We ran LC-ωPBE-D3(BJ)/SMD//B3LYP-D4 on the aq. reaction yielding H2O + SiF3(OP(O)(OH)2) from H3PO4 + SiF3(OH) (1 M in pure H2O, no dissociation, no explicit solvent waters) (remark: checked against only a few measurements) and found that its G(products) − G(reactants) at 25 °C is 23.0 kJ mol⁻¹. We ran r2SCAN+rVV10 on one CO molecule in SiO2 (amorphous, densified) (lowest-energy interstitial site of one cell, centre 2.78 Å from the nearest pristine host atom, shortest contact with the host C···O 2.68 Å, static configuration) (remark: the glass is a bond-switching model) and found that its net charge of the molecule from Bader analysis is -0.02 e, its molecular bond length is 1.136 angstrom, its max. glass-atom displacement is 0.18 angstrom and its host strain energy is 0.08 eV. We ran B2GP-PLYP-D3(BJ)//ωB97X-D3(BJ) on the gas-phase dissociative ionization e⁻ + BCl2(NMe2) → BCl(NMe2)⁺ + Cl + 2 e⁻ (remark: not checked against measurements) and found that its thermochemical reaction threshold ΔE(0 K) is 11.43 eV. When H3O⁺-promoted acid hydrolysis of the Si-Cl bond of the halogen-etched Si model cluster SiH2(SiH3)-Cl in water (3 extra explicit H2O, [etchant] = 1 M, associative pathway) is calculated with ωB97M-V/SMD//B3LYP-D4 (remark: this method missed its lab check; no saddle was found, so a constrained structure stands in for it; probably too high, as the hydronium must stay beside the bond), the relative Gibbs energy of TS1 (Si-O formation, 25 °C, separated reactants taken as zero) is 53.6 kJ mol⁻¹. When bis(ethylcyclopentadienyl)ruthenium adsorbed on a full inhibitor layer of bis(dimethylamino)dimethylsilane (bound by SiMe2(NMe2)2 + H* → SiC4H12N* + C2H7N; 1.8 per nm²), less one molecule per cell, on amorphous Al2O3 with 7.2 OH per nm² (1.11 nm² cell) is calculated with ωB97M-V//r2SCAN+rVV10 (remark: not checked against measurements; one patch of a glass that a learned potential made; the slab has a lower form), the adsorption energy of the intact molecule, negative when bound is -1.31 eV. We ran LAK ΔSCF on r2SCAN geometries on an O atom (of a hydroxyl; neighbours In at 2.12 Å (which has 6 O), In at 2.13 Å (6 O); H at 0.963 Å; 0.96 Å from the defect) at interstitial H (charge +1; as a hydroxyl; nearest metals In at 2.6 Å, In at 2.7 Å, Ga at 3.0 Å, Ga at 3.0 Å and Zn at 3.4 Å) in am-InGaZnO4 (remark: a learned potential made the glass; without the cell's charged background, about 0.2 eV higher per unit of positive charge) and found that its oxygen 1s core-level binding energy minus its mean value in the film without defects is 0.87 eV. When hexagonal Al-W compound Al5W in No. 182 (0.2 atomic percent excess aluminum) is calculated with r2SCAN + dilute-defect thermodynamics (remark: this method missed its lab check on diffusion in compounds), the c-axis effective activation energy for diffusion mediated by Al vacancies at 300 °C, E_f + Em is 2.57 eV, the total effective activation energy Qc for diffusion parallel to the c axis by the Al antisite/vacancy defect pair at 300 °C, sum of formation and migration terms is 5.24 eV and the Q_eff (Al interstitial, ∥ c, 300 °C), formation plus migration is 4.69 eV. When a free-standing (10-10) film of 6 cation layers cut from wurtzite (P63mc) AlN (2×1 cell, with 2 NH3 taken up on each face per 31 Å² cell) is calculated with one-shot HSE06 on r2SCAN+rVV10 orbitals and geometries (remark: not checked against measurements; sensitive to the arrangement of H; the k-mesh can miss a band edge), the average bulk-based EA of the two surfaces is 0.92 eV. When substitutional H (H_Ni) in the off-centre configuration in orthorhombic nickel silicide Ni2Si in No. 62 (Ni 4c site with nearest-neighbor Si at 2.29 Å) is calculated with r2SCAN + defect scattering theory (remark: not checked against measurements), the average residual resistivity per at.% over crystal directions, dilute limit is 11.9 μΩ cm per at.%, the a-axis residual resistivity per atomic percent in the dilute limit is 9.47 μΩ cm per at.%, the b-axis residual resistivity per atomic percent in the dilute limit is 11.1 μΩ cm per at.% and the c-axis residual resistivity per atomic percent in the dilute limit is 15.1 μΩ cm per at.%. We ran HSE06 on r2SCAN geometries on an extra La atom in amorphous La2O3 (charge +3, Fermi level at mid-gap, mean over cells' lowest sites) (remark: not checked against measurements; a learned potential made the glass; the glass settled further in some cells) and found that its solution energy relative to a free La atom is -9.93 eV. We ran ωB97M-V/C-PCM//B3LYP-D4 on the aqueous-phase reaction [Si(O)(OH)2(OSiH3)]⁻ + H2O → [Si(O)(OH)3]⁻ + SiH3(OH) (1 M in pure H2O, no dissociation, no explicit solvent waters) (remark: checked against only a few measurements) and found that its G(products) − G(reactants) at 25 °C is 8.7 kJ mol⁻¹. When gaseous PO(OH)2 (name: dihydroxooxophosphorus) is calculated with PBE0-D3(BJ)//ωB97X-D3(BJ) (remark: not checked against measurements), the VIE is 9.60 eV, the IE_ad is 8.17 eV, the VEA is 1.21 eV, the EA_ad is 2.22 eV and the vertical photodetachment energy of the anion is 3.08 eV. When a Ga atom (neighbours O at 1.83, 1.84, 1.86 and 1.88 Å; nearest metal Zn at 2.88 Å) in amorphous indium gallium zinc oxide with an atomic ratio of In:Ga:Zn = 3:2:1 (non-defective cell, melt-quench realization 1) is calculated with LAK ΔSCF on r2SCAN geometries (remark: not checked against measurements; a learned potential made the glass), the gallium 2p core-level binding energy minus its mean value in the film without defects is 0.06 eV. When the gas-phase dissociation TiMeCl3 → TiCl3 + CH3 is calculated with PBE0-D3(BJ)//ωB97X-D3(BJ) (remark: not checked against measurements), the bond dissociation energy at 0 K is 2.16 eV. When Zn on Si's site in beta-Si3N4 in P63/m (net spin 1 μB at charge +1 and 2 μB at charge 0) is calculated with HISS (remark: the spin is unsure; a lower electronic state was found; such values missed their lab check), the ΔE_rel at q = 0, initial geometry q = +1 is 4.53 eV. We ran r2SCAN+rVV10 on HfO2 in the orthorhombic Pbcn structure with 12.5% Te substitution on the cation sublattice (unstressed, disorder represented by a single Hf28Te4O64 quasirandom cell) (remark: not checked against measurements) and found that its energy difference from the polar Pca2_1 phase, E − E(Pca2_1) is 72.8 meV per formula unit. When the reaction 2 Co(EtCp)2(g) + 1/2 Si2Cl6(g) → Co2Si(s) + 23/6 cyclo[C(CHCH3)CHCHCHCH](g) + 7/12 C2H4(g) + 3 HCl(g) is calculated with r2SCAN+rVV10//rev-vdW-DF2 (remark: this method missed its lab check, putting depositions too far uphill), the electronic reaction energy ΔEr is 5.95 eV, the free energy change of the reaction at 200 °C, 1 bar of each gas is 1.76 eV, the free energy change of the reaction at 300 °C, 1 bar of each gas is 0.99 eV and the free energy change of the reaction at 400 °C, 1 bar of each gas is 0.23 eV. We ran rev-vdW-DF2//r2SCAN+rVV10 on the removal of one surface atom as InF3(g) on hydroxylated bixbyite In2O3 (111) surface, bridging OH density 3.4 nm⁻², following replacement of 3.4 OH nm⁻² by F (cell area 1.78 nm²) (remark: not checked against measurements; an upper bound) and found that its removal energy at the easiest site found, with any ligands taken from the surface is 6.58 eV. We ran scalar-relativistic r2SCAN on an isolated Br⁰–Y⁰ atom pair (lowest-lying electronic state obtained) and found that its HOMO energy at 0.3 Å is -1.77 eV, its HOMO energy at 0.35 Å is -4.48 eV, its HOMO energy at 0.4 Å is -4.42 eV, its HOMO energy at 0.45 Å is -4.06 eV, its HOMO energy at 0.5 Å is -3.76 eV and its HOMO energy at 0.6 Å is -4.55 eV. When a C atom (bonded to 3 C and Sn) of gaseous (tert-butyl)tris(dimethylamido)tin (Sn(tBu)(NMe2)3) (gas phase, single molecule) is calculated with r2SCAN ΔSCF on r2SCAN+rVV10 geometries, the C 1s BE (vs. E_vac, one-point calibration to experiment) is 290.01 eV, the shift in C 1s core ionisation energy relative to carbon attached to 4 H in CH4 gas is -0.83 eV, the initial-state contribution to the C 1s core-level shift relative to C bonded to 4 H in gas-phase CH4 is 1.24 eV and the C 1s final-state shift (screening part only) vs. C bonded to 4 H in CH4(g) is -2.07 eV. We ran ωB97M-V/SMD//B3LYP-D4 on HBr-mediated In–As bond scission in the InAs model cluster In(OH)2(H2O)-AsH2 in water (3 additional explicit water molecules, 1 M preassociated etchant, incoming ligand binds to the metal first) (remark: this method missed its lab check; the metal has fewer neighbors than in many solids, so may react far more easily than its film; the metal may hold too few waters; ωB97M-V's barriers on metals are below measured ones) and found that its gas-phase electronic component of the free-energy barrier at 25 °C is 140.3 kJ mol⁻¹, its implicit solvation term in ΔG‡ (25 °C) is -32.4 kJ mol⁻¹, its zero-point component ΔE_ZPE of the Gibbs activation energy at 25 °C is -11.1 kJ mol⁻¹, its thermal correction to ΔH‡ at 25 °C (ZPE not included) is -4.0 kJ mol⁻¹ and its entropic contribution (−TΔS‡) to the Gibbs free energy of activation at 25 °C is 9.9 kJ mol⁻¹. We ran binary-encounter-Bethe (BEB) theory on Hartree-Fock orbitals with an ωB97M-V threshold on gaseous acnac (name: the neutral radical of the 4-methylamino-3-penten-2-onato ligand) (remark: not checked against measurements) and found that its Maxwellian electron-impact ionization rate coefficient at Te = 2 eV is 2.7e-16 m³/s, its Maxwellian electron-impact ionization rate coefficient at Te = 3 eV is 2.3e-15 m³/s, its Maxwellian electron-impact ionization rate coefficient at Te = 5 eV is 1.7e-14 m³/s and its Maxwellian electron-impact ionization rate coefficient at Te = 10 eV is 9.8e-14 m³/s. When the electron-induced ion-pair dissociation of gaseous HSCH2CH2SH into SH⁻ and rearranged CH2CH2SH⁺ (parent molecule: 1,2-ethanedithiol) is calculated with CCSD(T)//ωB97X-D3(BJ) (remark: not checked against measurements), the thermochemical reaction threshold ΔE(0 K) is 7.57 eV. We ran binary-encounter-Bethe (BEB) theory on Hartree-Fock orbitals with an ωB97M-V threshold on gaseous ScCl2(OEt) (name: dichloro(ethoxo)scandium) (remark: not checked against measurements; Hartree-Fock's electronic state may differ from DFT's) and found that its total electron-impact ionization cross section at 12 eV is 0.153 Å², its total electron-impact ionization cross section at 15 eV is 1.79 Å², its total electron-impact ionization cross section at 20 eV is 5.49 Å², its total electron-impact ionization cross section at 30 eV is 10.6 Å², its total electron-impact ionization cross section at 50 eV is 14.9 Å² and its total electron-impact ionization cross section at 70 eV is 15.9 Å². When interstitial N in a stack of amorphous SiO2 between Mo(110) electrodes with 1.8 more O per nm² (in the electrode's outer plane at interface 1, 8.9×10¹³ per cm²) is calculated with r2SCAN (remark: one site in one model; includes a wider rearrangement of the stack; only its sign was checked against measurements), the shift of the metal/oxide barrier for electrons (positive toward higher effective work function) is -0.13 eV. When CH3CO(ads) → CH2CO(ads) + H(ads) on the Ir(211) surface is calculated with harmonic transition-state theory on r2SCAN+rVV10//rev-vdW-DF2 (remark: the same calculation in rev-vdW-DF2 missed its lab check on barriers), the log10(kf/s⁻¹) at 200 °C is 4.3, the log10(kf/s⁻¹) at 300 °C is 5.7, the log10(kf/s⁻¹) at 400 °C is 6.8 and the log₁₀(k_−1/s⁻¹), reverse step, per site with θ = 1 for each reacting adsorbate, T = 300 °C is 4.4. We ran PBEsol on cation-codoped polar orthorhombic Hf0.5Zr0.5O2 containing Al (3.12% of cation sites) and Ta (3.12% of cation sites) (fully relaxed at zero stress, one Hf15Zr15AlTaO64 special quasirandom structure, uniform switching path that exchanges the polar and spacer layers) (remark: not checked against measurements) and found that its energy difference between the reversed and initial states at fixed dopant positions is -1.5 meV per formula unit and its ferroelectric polarization Ps along c, half of the total reversal 2P_s is 52.0 μC cm⁻². We ran ωB97M-V/SMD//B3LYP-D4 with no outer waters on the neutral complex [Ni(C4H4O6)(H2O)5] in water (octahedral, triplet, ligand bound by 1 carboxyl O, protonated at alcohol O ×2; ligand, in any protonation state: L-tartrate) and found that its Ni–O(carboxyl) Wiberg bond index is 0.19, its lowest Ni–H2O bond order (Wiberg) is 0.15 and its maximum Ni–OH₂ Wiberg bond index is 0.17. We ran r2SCAN+rVV10 on the reaction Hf(NMe2)4 → C8H23HfN4* + H* (by C-H scission; Hf(NMe2)4 = tetrakis(dimethylamido)hafnium) at a full inhibitor layer of 3-hexyne (bound by hexyne → C6H9* + H*; 2.6 per nm²) on bare C54 TiSi2(001) surface (supercell area of 1.57 nm²) (remark: the slab has a lower form) and found that its transition-state C–H distance (reacting atoms) is 2.13 angstrom, its transition-state H–Ti distance (reacting atoms) is 1.92 angstrom and its transition-state C–Si distance (reacting atoms) is 3.68 angstrom. We ran r2SCAN on a Ga atom (bonded to 4 O; 2.62 Å from the defect) at interstitial H (charge -1; as H on metal; nearest metals In at 1.7 Å, Ga at 2.5 Å, Ga at 2.6 Å, Ga at 3.3 Å and Ga at 3.3 Å) in amorphous indium gallium zinc oxide with an atomic ratio of In:Ga:Zn = 2:2:1 (remark: not checked against measurements; a learned potential made the glass; the structure isn't a minimum in HSE06; usually not the lowest form at this charge; without the cell's charged background, about 0.2 eV higher per unit of positive charge; with the core hole its sign may differ) and found that its Ga 1s XPS binding energy shift (initial-state approximation) referenced to the mean of all Ga sites in the defect-free film is 0.37 eV and its ΔEB(Ga 1s, initial state) with respect to the same site in the defect-free cell is -0.18 eV. When the reaction MoF5(g) + 5/3 SiH3CH3(g) → Mo(s) + 5/3 SiF3CH3(g) + 5/2 H2(g) is calculated with RPBE//rev-vdW-DF2 (remark: this method missed its lab check, putting depositions too far uphill), the electronic reaction energy ΔEr is -5.49 eV, the free energy change of the reaction at 200 °C, 1 bar of each gas is -6.03 eV, the free energy change of the reaction at 300 °C, 1 bar of each gas is -6.14 eV and the free energy change of the reaction at 400 °C, 1 bar of each gas is -6.25 eV. When tin replacing aluminum at the intrinsic stacking fault on the (111) plane in cubic aluminum phosphide AlP in No. 216 (net charge +1, measured from its energy in the bulk on whichever side of the polar fault is lower in energy) is calculated with HSE06 on r2SCAN geometries (VASP) (remark: not checked against measurements; uncertain by about 0.005 eV from the potential step across the fault), the relative energy of the site with local hexagonal stacking 0.4 Å from the fault midplane on the cation-face side is 0.039 eV, the segregation energy E_seg (negative if favourable) in locally hexagonal stacking, 2.8 Å from the fault centre on the anion-face side is 0.054 eV and the relative energy of the site with local cubic stacking 3.6 Å from the fault midplane on the cation-face side is 0.019 eV.